At the r²SCAN level, Rh3Sn2Ge (space group #189) shows an energy of formation of -0.45 eV/atom.

According to r²SCAN, Hf2(BO4)(PO4) (space group #119) (temperature: 300) has a lattice thermal conductivity along c at 300 K by the Boltzmann equation in r2SCAN of 20.89 W/(m K).

At the r2SCAN+rVV10 level, the (101) surface of TlGa2I3 (space group P21/m) shows a surface energy of 0.25 J/m2.

At the Boltzmann equation in the hybrid HSE06 level, UV(BO3)2 (space group #148) (temperature: 300, grain: 50) (remark: without scattering by spins) shows a mean lattice thermal conductivity at 300 K by the Boltzmann equation in HSE06 of 8.03 W/(m K), a lattice thermal conductivity in its worst direction at 300 K by the Boltzmann equation in HSE06 of 7.08 W/(m K), a ratio of the best direction's lattice thermal conductivity to the worst's at 300 K by the Boltzmann equation in HSE06 of 1.20 and a mean lattice thermal conductivity in HSE06 at 300 K in grains of 50 nm of 3.8 W/(m K).

According to r2SCAN+D4, GeAs (space group #164) has an energy of formation of -0.03 eV/atom.

According to strained cells' levels (r2SCAN, without spin-orbit coupling), Te5Se (space group #13) (temperature: 300, bands: hse06, carriers: holes, doping: 19) has a holes' deformation potential of 1.2 eV.

According to r2SCAN+U, CuCmO2 (space group #194) has a bulk modulus of 115 GPa.

According to anisotropic Eliashberg theory in r2SCAN, Zr6N5 (space group #166) has a superconducting temperature by anisotropic Eliashberg theory in r2SCAN of 5.1 K.

According to Boltzmann equation in PET-MAD, on a structure that the potential relaxed and DFT didn't, YScTe2Se2 (space group #2) (temperature: 300) has a mean lattice thermal conductivity at 300 K by the Boltzmann equation in a learned potential of 0.95 W/(m K), a lattice thermal conductivity in its best direction at 300 K by the Boltzmann equation in a learned potential of 1.19 W/(m K), a lattice thermal conductivity in its worst direction at 300 K by the Boltzmann equation in a learned potential of 0.76 W/(m K), a ratio of the best direction's lattice thermal conductivity to the worst's at 300 K by the Boltzmann equation in a learned potential of 1.56, a mean lattice thermal conductivity with one isotope of each element at 300 K by the Boltzmann equation in a learned potential of 0.96 W/(m K) and a mean width of the phonons, as a share of their frequency, at 300 K by the Boltzmann equation in a learned potential of 4.27 %.

At the rev-vdW-DF2 level, Nb3B2C2 (space group #166) shows a density of 7.44 g/cm³, an energy above competing phases of -5 meV/atom and a states at Fermi level of 0.30 per eV per atom.

At the r²SCAN level, YC (space group #12) shows a spread of the superconducting gap over the Fermi surface in r2SCAN, with any correction for spin-orbit coupling of 105 %, a London penetration depth without defects in r2SCAN, with any correction for spin-orbit coupling of 81 nm, a coherence length without defects in r2SCAN, with any correction for spin-orbit coupling of 106 nm, a product of λ and the phonons' mean square energy in r2SCAN, with any correction for spin-orbit coupling of 754 meV² and a logarithmic mean energy of the phonons that couple in r2SCAN, with any correction for spin-orbit coupling of 21.0 meV.

According to r²SCAN, ErZr3Ru4 (space group Im-3m) (remark: 4f levels left out) has a calculated band gap of 0.00 eV.